Calculations on hexagonal diamond Si [No. 194] (-1.2% uniaxial strain along [1-100]) with modified Tersoff (force field) yield a ΔE vs. the undeformed cell of 1.562 meV/atom and a tension-positive uniaxial stress of -2.070 GPa.
Calculations on ordered MgS$_{0.5}$Se$_{0.5}$ [No. 115] (+0.5% uniaxial strain along [110]) with WC yield a ΔE vs. the undeformed cell of 0.041 meV/atom and a tension-positive uniaxial stress of 0.130 GPa.
Calculations on 2H-WSe$_2$ [No. 194] (+2% biaxial strain in the (0001) plane, other dimensions held) with PET-OMat-S+D3(BJ) (machine-learned potential) yield a ΔE vs. the undeformed cell of 11.11 meV/atom and an average in-plane stress (tensile positive) of 4.261 GPa.
With EAM (force field), we obtain for NiAl3 [R-3m] (+0.75% biaxial strain in the (0001) plane) a ΔE vs. the undeformed cell of 0.879 meV/atom and an average in-plane stress (tensile positive) of 1.284 GPa.
With DFT (PBEsol), we obtain for In$_2$GeSiO$_7$ [No. 8] (-2% uniaxial strain along [100]) a ΔE vs. the undeformed cell of 1.694 meV/atom and a tension-positive uniaxial stress of -1.994 GPa.
Calculations on Hf$_2$CN [No. 166] (-1% biaxial strain in the (0001) plane) with MACE-MPA-0 (machine-learned potential) yield a ΔE vs. the undeformed cell of 4.402 meV/atom and an average in-plane stress (tensile positive) of -5.902 GPa.
With DFT-LDA, we obtain for W3AlC2 [P63/mmc] (+1.5% biaxial strain in the (0001) plane) (remark: doubtful) a ΔE vs. the undeformed cell of 7.079 meV/atom.
Calculations on Be$_3$MnCoZn$_3$ [No. 115] (+3% shear strain between [110] and [001]) with MACE-MPA-0 (machine-learned potential) yield a ΔE vs. the undeformed cell of 3.056 meV/atom and a shear stress σ$_s$ of 2.951 GPa.
Calculations on ordered Ga$_{0.5}$In$_{0.5}$P$_{0.5}$Sb$_{0.5}$ [No. 160] (-1.6% uniaxial strain along [0001]) with DFT (PBEsol) yield a ΔE vs. the undeformed cell of 2.282 meV/atom and a tension-positive uniaxial stress of -1.670 GPa.
Calculations on W$_4$Ag$_3$ [No. 42] (-4.5% uniaxial strain along [001]) with EAM (force field) yield a ΔE vs. the undeformed cell of 26.75 meV/atom and a tension-positive uniaxial stress of -11.27 GPa.
Calculations on In$_5$GaAlN$_7$ [No. 160] (-1.2% biaxial strain in the (0001) plane) with MACE-MPA-0 (machine-learned potential) yield a ΔE vs. the undeformed cell of 3.263 meV/atom and an average in-plane stress (tensile positive) of -2.996 GPa.
Calculations on L12 LaPb$_3$ [No. 221] (+1% biaxial strain in the (001) plane) with PET-OMAD-S (machine-learned potential) yield a ΔE vs. the undeformed cell of 0.238 meV/atom and an average in-plane stress (tensile positive) of 0.131 GPa.